Calculated properties

DFT-HSE06 gives cadmium thiogermanate [#9] a heat of formation of -0.66 eV/atom.